Q: What does r2SCAN give for an O vacancy with added N near the interface of amorphous Al2O3 on bixbyite In2O3(001) (1.2 Å into the amorphous Al2O3 from interface 1) (remark: one site in one model; one charge is only metastable; the same calculation in HSE06 missed its lab check)?
A: The transition level above valence band of bixbyite In2O3 (0/-1) is 1.79 eV.